[HSE] Cd2SSe (P3m1), (11-20) surface, 8.6 Å film: E_vac − E_VBM = 6.58 eV
[PBE+D3] rhombohedral AuAgLi₇N₃ (R3m, no. 160): electron effective mass = 0.21 m_0
[GGA-PBEsol] Pd₂ThSi₂, thin (100)-oriented layer, about 10 Å thick, with Ni for the outermost Pd: work function Φ = 3.97 eV
[RPBE] α-GeTe (remark: doubtful: it includes the strain energy of another functional's geometry): formation energy = -0.04 eV atom⁻¹ [experiment: formation enthalpy -7.8 kcal/mol, or -0.169 eV/atom (298 K)]
[optB88-vdW] rhombohedral InSe (R3m, no. 160), isolated sheet, 2 layers: theoretical Eg^dir = 0.928 eV [experiment: bulk InSe (rhombohedral, R3m): smallest direct gap 1.35 eV]
[GGA-PBEsol] rhombohedral Zr₂NC (R3̄m, no. 166): cell volume per atom = 12.3 Å³/atom
[PBEsol+D3] trigonal GaInSb₂(112̄0) slab (P3m1, no. 156), 9.1 Å film: theoretical Eg^dir = 0.977 eV [experiment: bulk Ga0.5In0.5Sb (alloy, F-43m): band gap 0.34 eV]
[PBEsol+D3] monoclinic SnPbI₄ (P2/m, no. 10), isolated sheet, 3 layers: EA = 3.95 eV
[r²SCAN] rhombohedral InSc₃YN₅ (R3m, no. 160), O at the N position (site 4 of 5), 1 in 15: cell length a = 3.274 Å, cell length c = 39.74 Å, ⟨d⟩ from the doped site to its 6 NNs = 2.339 Å, relative change in volume per atom = -0.260 %
[PET-OMat-S+D3(BJ) (machine-learned potential)] trigonal Zn₆SeTe₅ (P3m1, no. 156), neutral Te-site vacancy (site 1 of 5), 36-atom cell, from the pure elements: E_form = 3.11 eV
[GGA-PBEsol] Fe (Fm-3m), (001) surface, 9.1 Å film (remark: doubtful): E_surf = 2.95 J/m² [experiment: Fe (Im-3m): mean surface energy 2 J/m² (rounded value)]
[GGA-PBE] cubic ZnCu₂Zr₃ (Fd3̄m, no. 227), neutral Zn-on-Zr antisite defect, 24-atom cell: electronic density of states near the Fermi level (within about 0.4 eV) = 0.963 states/eV per atom